SevenNet-l3i5 (machine-learned potential) gives TiRb<sub>2</sub>Br<sub>5</sub> (space group P4/mmm, no. 123) a compression modulus of 10 GPa.
r²SCAN gives Pb<sub>2</sub>HfCaO<sub>6</sub> (space group F-43m, no. 216) (remark: doubtful: two programs disagree under PBEsol) a V/N of 14.3 A^3/atom.
GGA-PBEsol gives MnLiTl<sub>2</sub>H<sub>6</sub> (space group P-3m1, no. 164) (at 2 GPa) a ρ of 7.405 g/cc, an average nearest-neighbor distance of 1.852 Å, a shortest Tl–neighbor distance in the first coordination shell of 2.521 Å, a largest Tl–ligand distance in the first coordination shell of 2.735 Å and a relative change in volume ΔV/V<sub>0</sub> of -7.769 %.
GGA-PBEsol gives VNbCu<sub>2</sub>O<sub>6</sub> (space group R3, no. 146) (uniaxial strain ε = -4.5% along [0001]) (remark: doubtful) a reciprocal of the direction-averaged inverse hole effective mass of 2.447 m0.